Simulation summary

PBE+D3(BJ) predicts that a nanosheet of BiInSe₃ has an electron affinity χ of 5.14 eV.

r²SCAN predicts that the (110) surface of HfSiO4 (I41/amd) (4.7 Å film) has an electron affinity χ of 3.78 eV.